Calculated properties

Formula	Space group	System	Theory	Shortest F-Cu interatomic distance [Å]	Displacement of F from the ideal lattice site [Å]
copper	#225	substitutional Co-F pair (both on Cu sites), 108-site supercell, 4.61 Å apart, on lattice sites 4.37 Å apart, sharing no host neighbours	r2SCAN	2.25	0.40